ZrSn3Se8 [P2/m], sheet, layer number N = 1 by HISS -> valence band maximum below the vacuum level 6.95 eV
TiCuAl [I4mm] by DFT (r2SCAN) -> N(E) within ~0.4 eV of EF 0.651 states/eV per atom
MgMnPd6 [I4mm], (100) surface, 3.9 Å film by AM05 -> net spin moment 0.60 μ_B/atom
LaTaO4 [I41/a], (101) surface plane, d_slab = 9.7 Å by rSCAN -> conduction band minimum below the vacuum level 0.88 eV
K3BiAs6Se12 [P-3], neutral H interstitial, 44-atom cell by hybrid DFT (HSE06) -> computed width of the largest electronic gap close to EF 1.040 eV, computed HOMO-LUMO gap 0.613 eV, cell spin magnetic moment 1 μB, largest single-site spin moment (m_max) 0.232 μB
Cu2InAlTe4 [I-42m] by r2SCAN+SOC -> reciprocal of the direction-averaged inverse hole effective mass 0.191 m0
Y4Ag2InGa [R-3m] by r2SCAN+D3(BJ)-ATM -> heat of formation -0.53 eV atom⁻¹
KAg3ZrSeS3 [R3m] by DFT (PBEsol) -> transverse sound velocity vt of the polycrystalline aggregate 1.648 km s⁻¹, θD^el 185.8 K
ZrPtZn [P-62m] by BEEF-vdW -> volume 17.9 Å³/atom
Sc2AgAl2 [P4/mbm] by DFT (r2SCAN) -> a-axis lattice constant 6.725 angstrom, unit cell dimension c 4.336 angstrom
Na2Fe2OSe2 [I4/mmm] by DFT (r2SCAN) -> bulk elastic modulus 60 GPa
Ta2Rh2In, (001) film, thickness ≈ 8 Å, indices referred to the ordered cell, V substituted for the outermost Ta by DFT (r2SCAN) -> N(E) within ~0.2 eV of EF 1.088 states/eV per atom, spin polarization P close to the Fermi level 81.82 %, largest single-site spin moment (m_max) 2.149 μB